Within PBEsol, Mn$_{2}$PtNi$_{3}$ (space group #123) is found to have a net magnetic moment of 1.30 μB per atom.
Within HSE06, Ta5V5Ru2 (space group Pmma) (2 + 2 superlattice) is found to have a density of states within about 0.4 eV of the Fermi level of 0.625 states/eV per atom.
Within MGGAC, Lu$_{2}$TaNbO$_{8}$ (space group #2) ((2,2) superlattice) is found to have a calculated band gap of 4.34 eV.
CrRh3Zn2 (space group P4/mmm) was studied in SCAN+rVV10 (remark: doubtful: it includes the strain energy of another functional's geometry), where its formation energy equals -0.32 eV per atom.
SnZnSSe (space group #156) was studied in r2SCAN+rVV10, where its volume equals 25.6 Å³ per atom.
HfNiAuSi$_{2}$ (space group #119) was studied in HSE06, where its volume equals 15.1 Å³ per atom.
Within HSE06, Mg2SnSiN4 (space group Cm) (1 + 1 superlattice) is found to have a density of 4.260 g/cm³, a mean distance to the nearest neighbour of 1.889 Å, a lattice constant a of 10.73 Å, a lattice constant b of 3.209 Å, a lattice constant c of 5.774 Å and a β of the conventional cell of 99.55 °.
Ti$_{6}$ZnSn (space group #123) ((1,1) superlattice) was studied in TM (remark: doubtful: it includes the strain energy of another functional's geometry), where its formation energy equals -0.24 eV per atom.
MnCdSe$_{2}$ (space group #164) ((3,3) superlattice) was studied in TASK (remark: not the ground state), where its net magnetic moment equals 1.25 μB per atom.
Ca$_{2}$Ni$_{3}$CuSi$_{2}$ (space group #156) was studied in PBEsol, where its formation energy equals -0.51 eV per atom.
InAg3Sb (space group Pmmn) was studied in TM, where its density of states within about 0.4 eV of the Fermi level equals 0.322 states/eV per atom.
CsRbAgCuTe$_{2}$ (space group #187) ((2,2) superlattice) was studied in PBEsol, where its formation energy equals -0.55 eV per atom.
Within B1WC, ScInN$_{2}$ (space group #115) ((1,1) superlattice) is found to have a calculated band gap of 2.38 eV.
Within HSE06, C11b Cr$_{2}$Al (remark: doubtful: the cells may be in different spin or electronic states, so their differences needn't come from the stated change) is found to have a Young's modulus (Hill average) of 332.1 GPa.
Ga4N2PAs (space group Amm2) was studied in PBEsol, where its volume equals 15.9 Å³ per atom.
Within HSE06, Ti$_{6}$NbMoCu$_{4}$ (space group #47) ((1,1) superlattice) is found to have a calculated band gap of 0.00 eV.